- Li4Ag4SeS3 in Cm: r2SCAN E_form -0.80 eV/atom
- ZrNbGe2Sb2 in P4mm: HSE06 cell volume per atom 19.8 A^3/atom
- 1T-TiTe2 in P-3m1, on the lattice of TaTe2: vdW-DF2 (remark: without LO-TO splitting) highest Γ-point phonon frequency 223 1/cm
- MgSiO3 post-perovskite in Cmcm, +1% uniaxial strain along [010]: HSE06 computed band gap 6.95 eV [observed: unstrained MgSiO3 (enstatite, Pbca): band gap = 8.8 eV (300 K, normal-incidence specular reflectance)]
- Nb2Si3C5 in P3m1: OFR2 E_form 0.00 eV/atom
- Li2O in Pnma, +2.4% biaxial strain in the (001) plane: PBE0 computed lowest direct band-gap energy E_dir 7.954 eV
- CoAsO4 in C2/m: vdW-DF3-opt1 cell volume per atom 10.5 A^3/atom
- Sc2InAlN4 in P2/m: mBJ hole effective mass (harmonic mean over directions) 0.552 m_e
- MnPd2Pb in Fm-3m, +2.4% biaxial strain in the (001) plane, other dimensions held: PET-OMat-S (machine-learned potential) lowest optical phonon frequency at Γ (imaginary shown as negative) 69.98 1/cm
- Ta2ZrTiSi2 in C2/m: PET-OMat-S (machine-learned potential) cell volume per atom 16.7 A^3/atom
- LaPdSb in F-43m: HSE06 CBM effective mass 0.44 m_e
- Cs2TeBr4I2 in C2/m: r2SCAN hole effective mass (harmonic mean over directions) 1.132 m_e